DFT results

According to r2SCAN meta-GGA, the (211) surface of Ta2B (I4/mcm) has an E_vac − EF of 4.49 eV.
At the r2SCAN meta-GGA level, a (110)-oriented surface of cubic Mg1 Rh2 Sn1 (No. 225) shows an E_vac − EF of 4.49 eV.
At the DFT (PBE) level, a (0001)-oriented surface of rhombohedral Al7 Cs1 (No. 166) shows an E_vac − EF of 2.39 eV.
At the r2SCAN meta-GGA level, a (100)-oriented surface of orthorhombic As2 Pd1 Sr2 (No. 71) shows an E_vac − EF of 1.97 eV.
At the DFT (PBE) level, a (100)-oriented surface of tetragonal pentamolybdenum trisilicide shows an E_vac − EF of 4.07 eV.
At the r2SCAN meta-GGA level, a (0001)-oriented surface of trigonal Hg2 O1 Ti2 (No. 164) shows an E_vac − EF of 4.53 eV.
At the r2SCAN+rVV10 level, a (110)-oriented surface of cubic B1 La3 Sn1 (No. 221) shows an E_vac − EF of 2.16 eV.
At the r2SCAN meta-GGA level, a (021)-oriented surface of orthorhombic Au1 Ca1 Pb1 (No. 59) (differently terminated) shows an E_vac − EF of 4.00 eV.
In experiments on ReSi2 (phase not stated), the work function is 3.64 eV (thermionic emission). At the DFT (PBE) level, the (110) surface of ReSi2 (I4/mmm) shows an E_vac − EF of 4.70 eV.
At the r2SCAN meta-GGA level, a (001)-oriented surface of orthorhombic Ac1 Ca1 Si2 (No. 59) shows an E_vac − EF of 2.55 eV.
At the r2SCAN meta-GGA level, the (111) surface of Y2PdAg (Fm-3m) shows an E_vac − EF of 3.03 eV.
At the r2SCAN meta-GGA level, the (001) surface of CaLaRh2Ge2 (Pmma) shows an E_vac − EF of 2.27 eV.